Simulation summary

compound & symmetry & functional & result \\
\hline
Mg3Au4Ga & P4/mmm & r2SCAN & colour CIELAB (L*) 94; colour CIELAB (a*) -1; colour CIELAB (b*) 1; colour CIELAB (C*) 1 \\
Cs2(OH)I & P21/m & r2SCAN+rVV10 & mean Bader basin volume (Cs) 39.6 Å³; mean Bader basin volume (O) 20.6 Å³; mean Bader basin volume (H) 4.4 Å³; mean Bader basin volume (I) 59.3 Å³ \\
YAcWO6 & P312 & r2SCAN shifted to the HSE06 gap & refractive index at long wavelengths 2.02; electronic permittivity 4.08; refractive index at 589 nm 2.07; birefringence at long wavelengths 0.056; birefringence at 589 nm 0.060; Abbe number 28 \\
RhAu3Sn6 & P2_1/c & r2SCAN & plasma frequency 3.51 eV; rms Fermi velocity 5.41 ×10⁵ m/s; resistivity times mean free path 23.3 ×10⁻¹⁶ Ω m²; lowest plasma frequency 3.41 eV; highest plasma frequency 3.67 eV; resistivity times mean free path along best axis 21.7 ×10⁻¹⁶ Ω m² \\
Ca2YNi4Ga2 & C2/m & r2SCAN & volume 18.0 Å³ per atom \\
Cu2NiSnS4 & P1 & r2SCAN & elastic constant (C11) 95.3 GPa; elastic constant (C12) 63.6 GPa; elastic constant (C13) 64.1 GPa; elastic constant (C22) 99.7 GPa; elastic constant (C23) 65.4 GPa; elastic constant (C33) 103 GPa \\
KLiFeCl4 & P2_1 & r2SCAN+U+rVV10 & electron mass (along a) 6.4 m_e; electron mass (along b) 8.6 m_e; electron mass (normal to the ab plane) 27 m_e \\
ZnSn2F6 & C2/m & r2SCAN+rVV10 shifted to the HSE06 gap & refractive index at 589 nm (at 5° from a) 1.80; refractive index at 589 nm (nearly perpendicular to the ab plane) 1.85; refractive index at 589 nm (along b) 1.94 \\
La2Pd6As & C2/m & r2SCAN & resistivity times mean free path along worst axis 23.2 ×10⁻¹⁶ Ω m² \\
NaSrCd2F8 & Pmmm & r2SCAN & states at the Fermi level 0.58 per eV per atom \\
Ra2Fe2OSe2F2 & I4/mmm & r2SCAN & net magnetic moment 0.00 μB per atom \\
1T-LiTiS2 & - & r2SCAN & bulk modulus 60 GPa \\